* hexagonal La2O3 in P-3m1, Ge on La's site next to interstitial O, in its lowest form at each charge: DD-r2SCAN (remark: the pair may not be bound; not checked against measurements) relaxation volume (charge +1, Fermi level at the valence band top) -0.7 Å³, relaxation volume (charge +1, Fermi level at the conduction band bottom) -0.2 Å³, slope of the formation energy with tensile biaxial strain in the (001) plane (charge +1, Fermi level at the valence band top) 225 meV/%, slope of the formation energy with tensile strain under uniaxial stress along [100] (charge +1, Fermi level at the valence band top, minimum over orientations) -36 meV/%, slope of the formation energy with tensile strain under uniaxial stress along [100] (charge +1, Fermi level at the valence band top, maximum over orientations) 84 meV/%
* a-In-Ga-O (cation ratio In:Ga = 1:1), In atom (bonded to 5 O; 2.55 Å from the defect) at interstitial H (charge +1; as a hydroxyl; nearest metals Ga at 2.4 Å, Ga at 2.5 Å, In at 2.6 Å, In at 2.6 Å and In at 2.7 Å): DFT-r2SCAN (remark: not checked against measurements; a learned potential made the glass; without the cell's charged background, about 0.2 eV higher per unit of positive charge; with the core hole its sign may differ) initial-state In 1s binding-energy shift (relative to its element's mean in the defect-free film) -0.11 eV, initial-state In 1s binding-energy shift (relative to the same atom without the defect) 0.23 eV
* gaseous BCl2(OMe), name: dichloro(methoxy)borane: G0W0@ωB97X-D3(BJ)//ωB97X-D3(BJ) (remark: not checked against measurements) binding energy of occupied level 12 (counted from the highest, with levels of like energy grouped) 23.7 eV, binding energy of occupied level 13 (counted from the highest, with levels of like energy grouped) 25.5 eV, binding energy of occupied level 14 (counted from the highest, with levels of like energy grouped) 26.2 eV, binding energy of occupied level 15 (counted from the highest, with levels of like energy grouped) 32.8 eV
* reaction Al(CH3CH(CH2)CH3)(Cp)* → Al(CH3CH(CH2)CH3)* + (Cp)* on Al/Cu-terminated η2-CuAl(001) (axes b < c < a): optB88-vdW//rev-vdW-DF2 (remark: the same calculation in rev-vdW-DF2 missed its lab check; the top lies below the separated reactants or products) activation barrier from the adsorbed reactant -0.03 eV
* otherwise clean Si0.5Ge0.5(001)-2×1, strained to the lattice of Si (−2.0%), reaction GaCH3* → Ga* + CH3* (decomposition of an adsorbed fragment; the group's CH3 moves to a surface Ge atom that is two bonds from its site) bridging the two atoms of one dimer (Si and Si), 2.36 nm² cell: transition-state theory on r2SCAN+rVV10 (remark: this method missed its lab check on barriers; one random arrangement of the alloy; the surface rearranged as it relaxed) log10 of the rate constant of crossing the barrier in s⁻¹ (from the start of the path, 400 °C) 5.3, log10 of the rate constant of crossing the barrier in s⁻¹ (from the start of the path, 600 °C) 7.0, log10 of the rate constant of crossing the barrier in s⁻¹ (from the start of the path, 800 °C) 8.0, log10 of the rate constant of crossing the barrier in s⁻¹ (from the start of the path, 1000 °C) 8.7
* unsupported 5-cation-layer ZrO2 (100) slab cleaved from the tetragonal P42/nmc phase, indices in the a, b, c = 3.6, 3.6, 5.2 Å setting, adsorbate-free: one-shot HSE06 on r2SCAN+rVV10 orbitals and geometries (remark: not checked against measurements; it may have no barrier to the lower form; only metastable) surface energy (mean of both faces) 1.53 J/m2, energy relative to the bulk monoclinic (P21/c) phase 809.9 meV per cation
* C in Fd-3m, cubic, substitutional nickel (Ni_{C}), charge state +2: DFT-HSE06 (remark: from a small supercell, whose images affect the defect strongly) distance from Ni to C (the 4 nearest C) 1.76 Å, stretching force constant between Ni and C (the 4 nearest C) 21.7 eV/Å²
* hydroxylated monoclinic HfO2(001), with 7.6 bridging OH per nm², one impact of a neutral 25 eV Ar atom, incident along the normal, aimed at a point 0.1 Å from the highest Hf atom, on a line that passes 1.83 Å from O at the top and 1.78 Å from O 0.3 Å below the top, slab at 0 K, depths below the host's highest atom, negative above it: r2SCAN molecular dynamics (remark: one trajectory, not a mean) distance from the projectile to its nearest atom (at 38.9 fs) 2.09 Å, distance from the projectile to its nearest atom (at 47.9 fs) 2.47 Å, distance from the projectile to its nearest atom (at 56.9 fs) 2.63 Å, distance from the projectile to its nearest atom (at 65.9 fs) 3.00 Å, distance from the projectile to its nearest atom (at 74.9 fs) 3.54 Å
* amorphous indium gallium zinc oxide with an atomic ratio of In:Ga:Zn = 4:1:1, In atom (with a share of the trapped electrons; neighbours O at 2.08, 2.18 and 2.32 Å; H at 2.19 Å; nearest metal In at 2.90 Å; 1.64 Å from the defect) at an O vacancy holding one H (charge -1; as H on metal; the missing O was bonded to 4 In; nearest metals In at 1.6 Å, In at 2.0 Å, In at 2.3 Å, In at 2.7 Å and In at 3.8 Å): LAK ΔSCF on r2SCAN geometries (remark: not checked against measurements; a learned potential made the glass; it may ionize in a larger cell; metals trap two of the electrons, and in HSE06 such forms are almost never as stable as charge +1; without the cell's charged background, about 0.2 eV higher per unit of positive charge) core-level In 3d binding-energy shift (relative to its element's mean in the defect-free film) -0.21 eV
* Mo/o-Hf0.5Zr0.5O2/Mo stack in short circuit ((001)-oriented Pca2_1 film, (110)-oriented metal), 8 cation planes thick, ordered alloy, bcc Mo strained to fit the film, abrupt single-domain model, polarization counted from cubic fluorite, with Nb in place of all the outermost cations and 1/2 O added for each outermost cation at its top interface: RPBE on r2SCAN+rVV10 geometries (remark: not checked against measurements; such voltages were far off in lab checks, mostly with the wrong sign) built-in voltage (top electron barrier minus bottom, at zero displacement field) 0.38 V
* amorphous In-Ga oxide (In:Ga = 1:5), Ga atom (bonded to 4 O; 3.96 Å from the defect) at an O vacancy with one H 4.1 Å away (charge +1; as H on metal; the missing O was bonded to 3 Ga; the metals nearest to the vacant site are Ga at 2.2 Å, Ga at 2.6 Å, Ga at 2.9 Å, Ga at 3.1 Å and Ga at 3.1 Å): DFT-r2SCAN (remark: such values missed their lab check; a learned potential made the glass) quadrupole coupling C_Q of ⁷¹Ga -18.4 MHz, field-gradient asymmetry η 0.69
* pseudomorphic Al0.25Ga0.75N on GaN(0001), Ga atom (bonded to 3 N at 1.96 to 2.06 Å and 1 Ga at 2.76 Å; 2.3 Å from the defect's centre; 0.9 Å into the GaN from the interface at the Ga face (0001) of GaN) at an N vacancy with added F (charge 0; 2.2 Å into the GaN from the interface at the Ga face (0001) of GaN) in a stack: DFT-HSE06 (remark: one small model of the interface; the alloy is an ordered stand-in) intrinsic-atomic-orbital (IAO) charge of Ga (ground state) 0.65 e
* amorphous-phase Ga2O3, O atom (bonded to 3 Ga; 3.44 Å from the defect) at an O vacancy holding one H (charge -1; as H on metal; the missing O was bonded to 3 Ga; nearest metals Ga at 1.7 Å, Ga at 1.9 Å, Ga at 2.1 Å, Ga at 3.1 Å and Ga at 3.3 Å): LAK on r2SCAN geometries (remark: such values missed their lab check; a learned potential made the glass; metals trap two of the electrons; includes a lasting rearrangement of the glass) quadrupole coupling C_Q of ¹⁷O 5.29 MHz
* single Mo adatom at an A step (with a square microfacet) of Pd(111): RPBE (remark: the adatom is metastable, as it's lower once it enters or rearranges the surface; functionals disagree on its spin; the slab's magnetism may be an artefact) energy at the step's foot relative to the terrace -1.297 eV
* vitreous La2Si2O7, reaction La-O + H2S → La-SH + H-O of one molecule with one La-O bond, one typical site: 2.43 Å bond, attacked La with 6 O neighbors, leaving O with 1 Si and 2 La neighbors, angles to the bond 116° and 136°: PBE0-D3(BJ) on r2SCAN+rVV10 geometries (remark: the same calculation in r2SCAN+rVV10 missed its lab check on reaction energies; a learned potential made the glass; other bonds change too; the search is unsure in glasses with a metal; the attacked bond doesn't fully break) reaction energy (from the free gas and the empty glass, negative if favourable) 1.20 eV
* TiN in Fm-3m, Sn on Ti's site: PBEsol on r2SCAN geometries (remark: not checked against measurements) solution energy (against bulk Sn and bulk Ti) 6.91 eV
* amorphous In-Zn oxide (In:Zn = 2:1), O atom (neighbours In at 2.08 Å (which has 5 O), In at 2.18 Å (5 O), In at 2.24 Å (6 O), In at 2.53 Å (6 O); 1.98 Å from the defect) at an O vacancy (charge +2; the missing O was bonded to 3 In; nearest metals In at 2.0 Å, In at 2.0 Å, In at 2.2 Å, In at 3.4 Å and In at 3.4 Å), 1 eV broadening, energy scale calibrated to ZnO's measured peak: r2SCAN with a full core hole (remark: such values missed their lab check; a learned potential made the glass) onset of the O K-edge absorption (where the cross-section reaches 0.25 Mb) 531.26 eV, centroid of the O K-edge absorption (over 528 to 548 eV) 537.98 eV, peak energy of the O K-edge absorption (1st of 4 peaks) 532.9 eV, peak energy of the O K-edge absorption (2nd of 4 peaks) 536.2 eV, peak energy of the O K-edge absorption (3rd of 4 peaks) 540.7 eV, peak energy of the O K-edge absorption (4th of 4 peaks) 545.7 eV
* VN in P-6m2, Sc on V's site, rich limits set by the pure elements or spontaneous vacancies, ignoring other compounds: PBEsol on r2SCAN geometries (remark: not checked against measurements) solution energy (V-rich, Sc from bulk Sc) 1.21 eV, solution energy (N-rich, Sc from bulk Sc) -1.55 eV
* the reaction Ni(iPr-amd)2(g) + Al(C2H5)3(g) → NiAl(s) + HiPr-amd(g) + CH3CHCH2(g) + CH3CCH(g) + CH3CN(g) + 3 C2H4(g) + 3 H2(g) + 1/2 N2(g), HiPr-amd: N,N'-diisopropylacetamidine, iPr-amd: N,N'-diisopropylacetamidinate: ωB97M-V with measured sublimation enthalpies and rev-vdW-DF2's formation energy of the solid (remark: this method missed its lab check) reaction enthalpy at 298 K 3.98 eV
* a-In-Ga-O (cation ratio In:Ga = 3:1), O atom (bonded to 3 In and 1 Ga; 2.90 Å from the defect) at interstitial H (charge -1; as a hydroxyl; nearest metals Ga at 2.3 Å, Ga at 2.4 Å, In at 2.8 Å, In at 3.0 Å and In at 3.1 Å): LAK on r2SCAN geometries (remark: such values missed their lab check; a learned potential made the glass; it may ionize in a larger cell; metals trap two of the electrons, and in HSE06 such forms are almost never as stable as charge +1) quadrupole coupling C_Q of ¹⁷O 2.29 MHz
* sphalerite-structure AlN:(Ga,Gd) with 8.33 at.% Ga and 8.33 at.% Gd relative to all cations, zero pressure, one Al40Ga4Gd4N48 SQS: r2SCAN+rVV10 mean Bader charge of Al 2.49 e, mean Bader charge of Gd 1.84 e, mean Bader charge of Ga 1.60 e, mean Bader charge of N -2.36 e
* COOH(ads) on RuAl(110) with Al/Ru termination: rev-vdW-DF2 shortest bond from adsorbate O to surface Ru 2.12 Å, shortest bond from adsorbate C to surface Ru 2.02 Å, longest O-C bond length within the adsorbate 1.35 Å, O-H bond length within the adsorbate 0.98 Å
* AuAl in P2_1/m, monoclinic, C at a vacancy of Au near Au on Al's site, replacing one 2e Al atom whose nearest neighbor is Au at 2.59 Å, cell with β = 92°: DFT-r2SCAN (remark: may depend on the cell's size) relaxation volume (240-site supercell) -0.7 Å³, distance from the defect atom to the nearest Al atom 1.98 Å, Bader charge of the C defect atom -3.13 e
* 2H-AlN, iron atom occupying an aluminum lattice site (Fe_{Al}), charge 0, spin 5/2, about C3v symmetry, nucleus: N with 3 Al at 1.88 to 1.89 Å and 1 Fe at 1.95 Å, 1.95 Å from the atom with the most spin, mean of 3 alike: DD-PBE0 on HSE06 geometries isotropic ¹⁴N hyperfine coupling a 3.69 MHz, axial ¹⁴N hyperfine coupling b (A∥ = a + 2b) 0.88 MHz, quadrupole coupling eQVzz/h of ¹⁴N 0.24 MHz, net spin on the atom (in its Voronoi cell) 0.172 electrons
* the reaction Rh(cyclo[C(CHCH3)CHCHCHCH])(chd)* → Rh(chd)* + cyclo[C(CHCH3)CHCHCHCH]* on Rh(111), chd: 1,3-cyclohexadiene: harmonic transition-state theory on RPBE//rev-vdW-DF2 (remark: an adsorbate's ring lies on the surface, and has nearly left its metal) log10 of the forward rate constant in s⁻¹ (200 °C) 7.3, log10 of the forward rate constant in s⁻¹ (300 °C) 8.4, log10 of the forward rate constant in s⁻¹ (400 °C) 9.1
* the reaction Ti(C2H5)CpCl2* → TiCpCl2* + C2H5* on Al-terminated Al3Ti(110): harmonic transition-state theory on optB88-vdW//rev-vdW-DF2 (remark: the same calculation in rev-vdW-DF2 missed its lab check on barriers; a bond is so stretched that an adsorbate may be little more than its pieces; no saddle was found on the path) log10 of the forward rate constant in s⁻¹ (200 °C) 9.7, log10 of the forward rate constant in s⁻¹ (300 °C) 10.5, log10 of the forward rate constant in s⁻¹ (400 °C) 11.1
* the reaction ScBr3* → ScBr2* + Br* on Sc/Si-terminated ScSi(010) (axes c < a < b): harmonic transition-state theory on optB88-vdW//rev-vdW-DF2 (remark: the same calculation in rev-vdW-DF2 missed its lab check on barriers) log10 of the forward rate constant in s⁻¹ (200 °C) 5.8, log10 of the forward rate constant in s⁻¹ (300 °C) 7.0, log10 of the forward rate constant in s⁻¹ (400 °C) 7.9, log10 of the backward rate constant in s⁻¹ (300 °C, per site at unit coverages) 11.0, log10 of the reaction probability per collision from the gas (300 °C) 0.0
* bare rutile TiO2(110), ordered monolayer of the amine C6H7N (R-NH2 → RNH2*, R = phenyl): rev-vdW-DF2 (remark: not checked against measurements; sensitive to the slab's thickness; a small difference, which magnifies errors) reaction energy per added molecule (on going from 2.61 to 3.49 per nm², negative if favourable) -0.9 eV
* ligand-transfer intermediate in the gas-phase reaction RhCl3 + Ga(CH3)3 → Rh(CH3)Cl2 + Ga(CH3)2Cl, S = 0, new bonds formed and old bonds not yet broken: PBE0-D3(BJ)//ωB97X-D3(BJ) (remark: not checked against measurements; a ground state's spin is unsure) enthalpy at 298 K relative to the separated reactants -134.9 kJ/mol
* gas-phase oxygen transfer Cu(acac) + N2O → CuO(acac) + N2, acac: acetylacetonate: PW6B95-D3(BJ)//ωB97X-D3(BJ) (remark: the same calculation in ωB97M-V missed its lab check on activation energies; a far lower saddle may exist) transition-state enthalpy at 298 K (relative to the separated reactants, triplet path, step 1 of 2) 118.4 kJ/mol
* N3≡Si• dangling bond near the Si3N4/Al0.25Ga0.75N polar-face interfaces, 1.0 Å into the amorphous Si3N4 from interface 2, the N face, (000-1), of Al0.25Ga0.75N against Si3N4, total charge 0, reaction: Si-H + HCl → Si-Cl + H2: RPBE + transition-state theory with a kT/h prefactor (remark: one path at one site in one model; not checked against measurements) log10 of the zero-point-corrected forward rate per second (at 125 °C) 7.6, log10 of the zero-point-corrected forward rate per second (at 400 °C) 10.0, log10 of the zero-point-corrected reverse rate per second (at 125 °C) 5.3, log10 of the zero-point-corrected reverse rate per second (at 400 °C) 8.7
* cubic AlSb, sulfur atom occupying an antimony lattice site (S_{Sb}), N_defect = 1e20 cm^-3, charge state +1, free-carrier scattering omitted: r2SCAN + T-matrix and Boltzmann transport (remark: this method missed its lab check on dopants that give free carriers; the defect's scattering is probably a little low) lattice thermal conductivity at 200 K 43.7 W/(m K), lattice thermal conductivity at 400 K 24.2 W/(m K), lattice thermal conductivity at 600 K 16.7 W/(m K)